DFT results

low-density amorphous InGaZnO₄ (4.75 g/cm³), O atom (neighbours Ga at 1.88 Å (which has 4 O), In at 2.12 Å (5 O), In at 2.20 Å (5 O), In at 2.51 Å (5 O); 2.2 Å from the defect) at an O vacancy holding one H (charge +1; as H on metal; the missing O was bonded to 2 In and 1 Ga; nearest metals Ga at 1.8 Å, In at 2.3 Å, In at 2.4 Å, Ga at 3.3 Å and Zn at 3.4 Å) by LAK ΔSCF on r2SCAN geometries (remark: not checked against measurements; a learned potential made the glass; without the cell's charged background, about 0.2 eV higher per unit of positive charge) → O 1s chemical shift in binding energy, referenced to the average of all O sites in the defect-free film 0.65 eV